Computed values

SevenNet-l3i5 (machine-learned potential) predicts that HfSiO4 in R-3m, #166 has an E_f of -2.49 eV/atom. As measured, HfSiO4 (hafnon (zircon structure), I41/amd) has a formation enthalpy of -2050.6 kJ/mol, or -3.5422 eV/atom (298 K, drop solution calorimetry).
MACE-MPA-0 (machine-learned potential) gives YAlO3 in R3m an E_f of -3.34 eV/atom. Experimentally, YAlO3 (perovskite, Pnma) has a formation enthalpy of -1813.4 kJ/mol (298 K).
PBE+U gives Cs3FeF6 in Fm-3m an E_f of -2.93 eV/atom.
DFT-LDA gives CuGaF4 in R-3m, #166 (remark: doubtful: it includes the strain energy of another functional's geometry) an E_f of -1.96 eV/atom.
rSCAN predicts that rock-salt VN in Fm-3m, #225 (remark: doubtful: it includes the strain energy of another functional's geometry) has an E_f of -1.18 eV/atom. When VN (Fm-3m) is measured, the formation enthalpy is -218 kJ/mol, or -1.13 eV/atom (face centred cubic).
PBE+D3(BJ) gives ScNbS4 in P-6m2, #187 an E_f of -1.18 eV/atom.
GGA-PBE gives Sc2Sb2SeTe5 in Pm an E_f of -0.73 eV/atom.
AM05 predicts that AgCu5Sn6 in P-3m1, #164 has an E_f of -0.05 eV/atom.
GGA-PBEsol gives MgZnAl4O8 in F-43m, #216 an E_f of -2.88 eV/atom.
r²SCAN gives K2TaNbO6 in P4/mmm, #123 an E_f of -2.82 eV/atom.
SevenNet-l3i5 (machine-learned potential) gives Sn2HfRuO6 in Fm-3m, #225 an E_f of -1.64 eV/atom.
GGA-PBEsol predicts that LaKO2 in P63/mmc has an E_f of -2.52 eV/atom.
PBEsol+D3(BJ) predicts that Ge3N4 in I-43d, #220 (remark: doubtful: it includes the strain energy of another functional's geometry) has an E_f of -0.18 eV/atom. Experimentally, Ge3N4 (phase not stated) has a formation enthalpy of -65.3 kJ/mol (298 K).
MACE-MPA-0 (machine-learned potential) gives BaNb2O6 in P4/mmm an E_f of -2.87 eV/atom.
GGA-PBEsol gives a two-dimensional (2D) nanosheet of SnHfS2Se2 an E_f of -0.84 eV/atom.
optB88-vdW gives Zr4Pt3NiGe4 in R3m, #160 (remark: doubtful: it includes the strain energy of another functional's geometry) an E_f of -0.94 eV/atom.
PW91 gives NbSi3C4 in P3m1, #156 an E_f of -0.14 eV/atom.
GGA-PBE gives CoNi2Si6 in I4/mmm, #139 an E_f of -0.42 eV/atom.
MACE-MPA-0 (machine-learned potential) gives Mg5ZnSe6 in Cmmm, #65 an E_f of -1.11 eV/atom.
GGA-PBE gives NiCu in Pm-3m (remark: doubtful: it includes the strain energy of another functional's geometry) an E_f of 0.11 eV/atom.
AM05 gives Ti2TaRh6Pt3 in Pmm2, #25 (remark: doubtful: it includes the strain energy of another functional's geometry) an E_f of -0.73 eV/atom.
PET-OMAD-S+D3(BJ) (machine-learned potential) gives In4Al2B2Sb3As5 in C2 an E_f of 0.07 eV/atom.
revPBE gives MgLi2P in Pnma, #62 (remark: doubtful: it includes the strain energy of another functional's geometry) an E_f of -0.47 eV/atom.
GGA-PBE predicts that GaInAsSb in Pmm2 has an E_f of -0.17 eV/atom.
PET-MAD-S 1.6+D3(BJ) (machine-learned potential) gives Sc3InN4 in C2/m, #12 (C2/m atomic arrangement with 46% mixed pairs) an E_f of -1.72 eV/atom.
MACE-MPA-0 (machine-learned potential) predicts that Zr4O7Se in Pmm2, #25 has an E_f of -3.11 eV/atom.
GGA-PBE gives Sc7InN8 in C2/m, #12 an E_f of -1.60 eV/atom.
r²SCAN gives Pb6S5Se in P-6m2, #187 (remark: doubtful: it includes the strain energy of another functional's geometry) an E_f of -0.57 eV/atom.
rev-vdW-DF2 predicts that Sn5S4Se6 in P-3m1, #164 has an E_f of -0.40 eV/atom.
SevenNet-l3i5 (machine-learned potential) gives Li3Ag3H5Br in P3m1, #156 (remark: doubtful: it relaxed to a cell whose proportions differ from the given one's by over 8%) an E_f of -0.06 eV/atom.
BLYP predicts that CaCo2HfO6 in R32 (remark: doubtful: it includes the strain energy of another functional's geometry) has an E_f of -2.13 eV/atom.
PBE+D4 predicts that In3Al3AsSb5 in Pm, #6 (remark: doubtful: it includes the strain energy of another functional's geometry) has an E_f of -0.08 eV/atom.